Simulation summary

formula & case & theory & remark & solute segregation energy to the energetically preferred site from a substitutional site in bulk NiSi$_{2}$ (negative if bound) [eV] \\
\hline
P substituting for Ni at the metastable form of the coincidence interface of Si-terminated NiSi2(111) with N-terminated TiN(111) & one solute atom per 0.88 nm², matched at 7:12 surface cells, rotated by 10.9°, TiN strained by -2.8% and -2.8% & r2SCAN & not checked against measurements; an idealized interface, with no sites tried inside the TiN; the clean interface may be only metastable & -2.85 \\